DFT results

SrCu2Al3 [Cmcm] by RPBE (remark: −1.63 eV on another face) => adsorption energy of OH by RPBE -1.86 eV
wurtzite InSb [P63mc] by RPBE (remark: +1.37 eV on another face) => adsorption energy of OH by RPBE 0.87 eV